Simulation summary

At the r2SCAN level, In_{i} diffusion in copper(I) oxide (Cu2O) (Pn-3m) (cuprite, charge state +1) shows a migration barrier (in all three dimensions) of 0.39 eV.
According to r2SCAN with HSE06 band edges, interstitial O in RbZn2(HPO4)(PO4) (P-1) has a transition level above valence band (+1/0) of 1.18 eV, a transition level below conduction band (+1/0) of 4.77 eV, a transition level above valence band (-1/-2) of 4.10 eV and a transition level below conduction band (-1/-2) of 1.86 eV.